First-principles data

compound	space group	theory	remark	Pugh's ratio B/G	vl [km/s]	shear-wave speed cs [km/s]	average sound velocity [km/s]	Debye temperature [K]	minimum lattice thermal conductivity κ_min [W/m·K]
SrCa12Ag6	Im-3	r²SCAN	metallic, and in good metals electrons carry most of the heat	2.97	3.25	1.57	1.76	162	0.34
La4AgAu3	Pm	r²SCAN	metallic, and in good metals electrons carry most of the heat	3.84	3.09	1.36	1.54	151	0.35
HfTi4Sn	P6/mmm	r²SCAN	metallic, and in good metals electrons carry most of the heat	1.72	5.15	2.94	3.27	368	0.87
BaCuScTe3	P21/m	r²SCAN+rVV10	-	1.80	3.55	2.00	2.23	213	0.43
PbCuAsO4	P-1	r²SCAN	-	1.79	2.97	1.68	1.87	224	0.57
Ba2CaAl2Sb4	C2/m	r²SCAN+rVV10	-	1.67	3.71	2.14	2.38	223	0.44
CuTiPS5	P-1	r²SCAN+rVV10	-	1.82	3.82	2.15	2.39	259	0.60
C2H6N4NaO4P	C2/c	r²SCAN+rVV10	-	2.49	4.60	2.35	2.63	371	1.2
C8H8N4S	P-1	r²SCAN+rVV10	-	2.36	3.83	1.99	2.23	313	0.97
MnSc2HfS6	R3	r²SCAN	-	2.28	5.69	2.99	3.34	362	0.86
Co5Ga6	Immm	r²SCAN	metallic, and in good metals electrons carry most of the heat	1.93	5.45	3.02	3.36	433	1.2
Zr4NiPt	I422	r²SCAN	metallic, and in good metals electrons carry most of the heat	7.02	4.27	1.48	1.68	186	0.56
Ca3InSb2N	Immm	r²SCAN+rVV10	metallic, and in good metals electrons carry most of the heat	1.87	4.53	2.53	2.82	289	0.63
TiVIrAl	F-43m	r²SCAN	-	1.61	6.23	3.63	4.03	491	1.3
CoHPO3·H2O	Pca21	r²SCAN+U+rVV10	-	1.98	5.51	3.02	3.37	469	1.4
Ba7I2Br12	P-6	r²SCAN+rVV10	-	2.64	3.03	1.52	1.71	155	0.31